First-principles data

compound; symmetry; theory; calculated band gap [eV]
Mg2InSbTe2; P3m1; G0W0 with spin-orbit coupling; 1.38
NaAcS2; R-3m; HSE06 hybrid DFT; 3.60
GaAlTeSe; P63mc; r²SCAN+rVV10; 1.30
LaNiBi; F-43m; r2SCAN meta-GGA; 0.50